{"compound": "Be2Zn2CdSSe4", "space_group": "Imm2", "method": "HSE", "E_mix (ref. Be₂Cd₃SSe₄ and Be₂Zn₃SSe₄, both Imm2) [meV/atom]": 6.792}